Calculated properties

Crystal  Symmetry  Method  Result  measured
cubic IrSbTe  P213, cubic  r2SCAN  E_f -0.48 eV atom⁻¹  -
orthorhombic B6Ti5  Cmmm, orthorhombic  r2SCAN  E_f -0.95 eV atom⁻¹  -
wurtzite aluminum antimonide  P63mc, hexagonal  r2SCAN+rVV10  ρ_calc 4.23 g/cm^3; energy relative to competing phases 7 meV atom⁻¹; cohesive energy 3.50 eV atom⁻¹  AlSb (F-43m): cohesive energy 160 kcal/mol; AlSb (cubic, F-43m): density 4.26 g/cm³ (298 K)
tetragonal IrLaPt2Si  P4mm, tetragonal  phonons alone in r2SCAN, at 300 K  mean free path of conduction electrons at 300 K with the r2SCAN meta-GGA 25.9 nm  -